First-principles data

Crystal  Space group  Case  Theory  Remark  Result
defect chalcopyrite ZnGa2Se4  -  antisite Se on the Zn sublattice (Se_Zn)  DD-RSH-CAM  -  charge-state transition level (+/2+) referenced to the VBM 0.35 eV; charge-state transition level (+/2+) under the CBM 2.64 eV; charge-state transition level (0/+) referenced to the VBM 0.83 eV; charge-state transition level (0/+) under the CBM 2.16 eV; charge-state transition level (−/0) referenced to the VBM 2.08 eV; charge-state transition level (−/0) under the CBM 0.91 eV
Rb2Se2  P-62m  P on Se's site, site 2e at 0 0 0.3  HSE06 hybrid DFT  -  charge-state transition level (0/+) referenced to the VBM 0.49 eV; charge-state transition level (0/+) under the CBM 1.38 eV; charge-state transition level (−/0) referenced to the VBM 1.63 eV; charge-state transition level (−/0) under the CBM 0.24 eV
SrCaO2  I41/amd  (001) surface, ending in O over SrCa, from the bulk band edges  HSE06 hybrid DFT  -  conduction band minimum below the vacuum level -0.36 eV
Ag6GeO4(SO4)  No. 141  (101) slab, a half-occupied layer of Ag2O2 termination above 2 O  r2SCAN meta-GGA  -  direction-averaged surface stress (tensile positive) 0.5 N/m
monoclinic ZrO2  No. 14  complex formed by a Sc dopant on a Zr site and a La dopant on a Zr site (Sc_Zr–La_Zr)  HSE06 hybrid DFT  the host may rearrange around La_Zr–Sc_Zr(0)  association energy ((La_Zr-Sc_Zr) (q = 0) formed from La_Zr (q = 0) + Sc_Zr (q = 0), positive if bound) 1.39 eV
Pt0.762Mo0.238S2  P-3m1  random alloy  r²SCAN+rVV10  -  cell volume per atom 19.1 Å³/atom
AgGa0.367Al0.633O2  No. 166  configurationally random alloy  r2SCAN meta-GGA  -  avg. NN spacing (Ga–O) 1.99 Å; avg. NN spacing (Al–O) 1.92 Å
KMnHP3O10 (10-1) surface  No. 15  O (out of PO) termination above P (out of PO) and 2 O, from the bulk band edges  HSE06 hybrid DFT  -  ionization energy 8.71 eV